{"formula": "TaNbO₅", "sg": "Cc, #9", "case": "neutral O vacancy (VO) (site 5 of 5), 28-atom host supercell", "xc": "r²SCAN", "remark": "doubtful: two programs disagree under PBEsol", "net spin magnetic moment per cell [Bohr magnetons]": 2}
{"formula": "In₂Ti₂O₇", "sg": "C2/m, #12", "case": "substitutional P on the O site (PO) (2-fold site), 1 out of 21", "xc": "r²SCAN", "net spin magnetic moment per cell [Bohr magnetons]": 1, "maximum atom-resolved spin moment [Bohr magnetons]": 0.364}
{"formula": "RbSbS₂", "sg": "P-1, #2", "case": "substitutional As on the S site (AsS) (site 4 of 4), 1 out of 16", "xc": "DFT-LDA", "net spin magnetic moment per cell [Bohr magnetons]": 1.004}
{"formula": "Bi₂Se₂ClI", "sg": "P3m1, #156", "case": "substitutional S on the I site (SI), 1 out of 4", "xc": "mTASK", "net spin magnetic moment per cell [Bohr magnetons]": 1.005, "maximum atom-resolved spin moment [Bohr magnetons]": 0.274}